## tetragonal ordered Ga0.5Al0.5Sb in P-4m2
a model fitted to full electron-phonon transport (PBEsol, on bands fitted to HSE06's, with spin-orbit coupling) results
peak thermoelectric power factor for electron doping: 53 μW/(cm K²)

## tetragonal Cd4BeTe5 in I-4
a model fitted to full electron-phonon transport (PBEsol, on bands fitted to HSE06's, with spin-orbit coupling) results
peak thermoelectric power factor for electron doping: 8 μW/(cm K²)